Simulation summary

Task: estimate the PET-OMat-S (machine-learned potential) result for Ru3AuAlB7 (space group Pm, monoclinic).
Answer: heat of formation -0.01 eV atom⁻¹

Q: What does DFT-PBE give for SrRuO3 (space group I4/mcm, tetragonal) (biaxially strained by +2.4% in the (001) plane)?
A: The lattice strain Δd/d_0 of the (001) planes is -1.811 %.

Q: What does PBE+D3(BJ) give for AlBNP (space group P-6m2, hexagonal) (strained +1.5% in shear between [1-100] and [11-20]) (remark: doubtful)?
A: The orientationally averaged electronic relative permittivity ε_r,∞ is 11.30.

Q: What does MS2 give for La2YLuO6 (space group Pm, monoclinic) (at the lattice parameters of La2YScO6) (remark: doubtful)?
A: The m_h* (harmonic average over directions) is 2.324 mₑ.

Task: estimate the DFT-PBE result for HfCo2PdSi4 (space group Pm) (-2.25% biaxial strain in the (010) plane, other dimensions held).
Answer: N(E) within ~0.2 eV of E_F 0.447 states/eV per atom, E_strain 18.07 meV per atom and half-trace of the in-plane stress tensor (compression negative) -9.540 GPa

Q: What does SevenNet-l3i5 (machine-learned potential) give for ErYAg6 (space group R-3m, rhombohedral)?
A: The wavenumber of the lowest-lying optical phonon at the Brillouin zone centre (negative if imaginary) is 18.78 cm^-1.

Q: What does DFT-r2SCAN give for ordered Sn0.25Si0.75 (space group Cmcm, orthorhombic)?
A: The crystal density is 3.600 g/cm^3, the mean nearest-neighbour distance is 2.402 angstrom, the a-axis lattice constant is 8.095 angstrom, the lattice parameter b is 11.47 angstrom, the lattice parameter c is 4.031 angstrom and the average distance from the Sn site to its 4 nearest neighbors is 2.583 angstrom.

Q: What does WC give for ordered Sn0.5Ge0.5O2 (space group P321, trigonal) (at the lattice parameters of SnSiO4)?
A: The calculated lowest direct band-gap energy E_dir is 2.458 eV.

Q: What does SCAN give for an atomically thin sheet of MoSSe (in-plane strain: +3%, biaxial)?
A: The EA is 4.63 eV.

Q: What does SevenNet-l3i5 (machine-learned potential) give for Hf3SnS8 (space group I-42m, tetragonal)?
A: The atomic volume is 21.0 Å³ per atom.

Task: estimate the DFT-PBE result for K2LuCuI6 (space group Fm-3m, cubic).
Answer: heat of formation -1.19 eV atom⁻¹

Task: estimate the DFT-PBEsol result for cubic K3ScF6 (space group Fm-3m) (remark: doubtful).
Answer: m_h* (harmonic average over directions) 5.332 mₑ

Q: What does DFT-PBE give for NaTiS2 (space group R-3m)?
A: The N(E) within ~0.2 eV of E_F is 0.605 states/eV per atom and the average v_F is 3.156 10⁵ m/s.

Q: What does optB86b-vdW give for tetragonal Rb2KScF6 (remark: doubtful: it includes the strain energy of another functional's geometry)?
A: The heat of formation is -3.47 eV atom⁻¹.

Task: estimate the DFT-PBEsol result for VAsBr (space group Cmmm, orthorhombic) (3 GPa).
Answer: net magnetization 0.00 Bohr magnetons per atom

Q: What does DFT-PBEsol give for ZnSiN2 (space group P3m1)?
A: The m_h* (harmonic average over directions) is 0.565 mₑ.